DFT results

Q: What does GGA-PBE give for alpha-SnS(010) (8.1 Å film)?
A: The electron affinity χ is 4.0 eV.
Experiment gives SnS (Pnma) an electron affinity of 3.65 eV (single crystal, 300 K, XPS and IPES).

Q: What does rev-vdW-DF2 give for a two-dimensional (2D) nanosheet of ZnSnSSe (space group No. 160) (3 layers) (remark: doubtful)?
A: The electron affinity χ is 4.2 eV.

Q: What does GGA-PBEsol give for Zn2MgS3(010) (space group No. 9) (11.5 Å film)?
A: The electron affinity χ is 3.0 eV.

Task: estimate the DFT-LDA result for a two-dimensional (2D) nanosheet of ScGe2SbSe5 (space group No. 156) (1 layer) (remark: doubtful).
Answer: electron affinity χ 4.4 eV